Simulation summary

| compound | system | functional | remark | result |
|---|---|---|---|---|
| the aqueous half-reaction [Cu(NH2OH)(H2O)5]²⁺ + e⁻ ⇌ [Cu(NH2OH)(H2O)3]⁺ + 2 H2O | ligand, in any protonation state: hydroxylamine | ωB97M-V/C-PCM//B3LYP-D4 with no outer waters and a literature proton hydration energy | the same calculation in ωB97M-V/SMD missed its lab check | standard reduction potential vs SHE 0.92 V |
| pristine free-standing h-BN monolayer with one Cl atom on its surface | as landed | r2SCAN+rVV10 | - | harmonic wavenumber of the guest with the sheet held still (highest mode) 143 cm-1 |
| gas-phase dissociative electron attachment e⁻ + iPr-amd → (CH3)2CHNC(CH3)N⁻ + iPr | parent molecule: the neutral radical of the N,N'-diisopropylacetamidinato ligand | B2GP-PLYP-D3(BJ)//ωB97X-D3(BJ) | not checked against measurements | thermochemical threshold energy at 0 K 1.14 eV |
| baddeleyite-type hafnium oxide | W on the Hf site, charge -1, spin 3/2, about C1 symmetry, nucleus: Hf with 7 O at 2.04 to 2.24 Å, 3.15 Å from the atom with the most spin | HSE06 | - | net spin on the atom (in its Voronoi cell) 0.007 electrons; net s spin on the atom (in its PAW sphere) 0.001 electrons; net d spin on the atom (in its PAW sphere) 0.005 electrons |
| GeCl₄ on clean Mo(110) | coverage 0.89 per nm², reacted: split into Ge (on Mo) and 4 × Cl (on Mo), 4 Ge-Cl bonds opened | vdW-DF2 | the same calculation in r2SCAN+rVV10 missed its lab check | reactive adsorption energy from the gas (negative if exothermic) -7.07 eV |
| S–Tc pair (neutral atoms, isolated) | lowest-energy spin-unrestricted solution found | scalar-relativistic r2SCAN | - | net number of unpaired spins (0.25 Å apart) 1; net number of unpaired spins (0.3 Å apart) 1; net number of unpaired spins (0.35 Å apart) 3; net number of unpaired spins (0.4 Å apart) 3; net number of unpaired spins (0.45 Å apart) 3; net number of unpaired spins (0.5 Å apart) 3 |
| low-density non-crystalline InGaZnO₄ (mass density 5.24 g/cm³) | In atom (neighbours O at 2.02, 2.11, 2.14, 2.24 and 2.26 Å; nearest metal Zn at 3.11 Å; 3.12 Å from the defect) at an O vacancy holding two H (charge +1; as two H on metals; the missing O was bonded to 2 Ga and 2 Zn; nearest metals Ga at 1.8 Å, Zn at 2.1 Å, Ga at 2.7 Å, Zn at 3.0 Å and Zn at 3.6 Å) | LAK on r2SCAN geometries | a learned potential made the glass; the structure isn't a minimum in HSE06; this form is never the stable one in HSE06 | net s spin on the atom (in its PAW sphere) -0.002 electrons; net p spin on the atom (in its PAW sphere) -0.002 electrons; net d spin on the atom (in its PAW sphere) 0.000 electrons |
| amorphous TiO₂ with 4.1 OH/nm² | reaction O-H* + HfCp(NMe2)3 → O-Hf(C5H5)(NMe2)2* + HNMe2 (HfCp(NMe2)3 = (cyclopentadienyl)tris(dimethylamido)hafnium), 1.46 nm² of surface per supercell | optB88-vdW//r2SCAN+rVV10 | not checked against measurements; one patch of a glass that a learned potential made | reaction energy (from the separated reactants to the adsorbed products) -3.35 eV; reaction energy (from the separated reactants to the separated products) -1.82 eV; desorption energy of the gaseous product 1.52 eV |